Simulation summary

| Crystal | Symmetry | Method | Result |
|---|---|---|---|
| monoclinic LaAg$_{3}$Au | P2$_{1}$/m | r2SCAN | incompressibility 84 GPa |
| tetragonal KIrCl$_{2}$F$_{4}$ | P4$_{2}$/mcm | r2SCAN | n-type DOS effective mass 13 mₑ; conduction band effective density of states N$_{c}$ at 300 K 1.1e+21 cm⁻³; energy difference from the first conduction band to the next with the same spin 0.00 eV; effective mass of holes 11 mₑ; hole DOS effective mass 12 mₑ; valence-band effective DOS at 300 K 1.1e+21 cm⁻³ |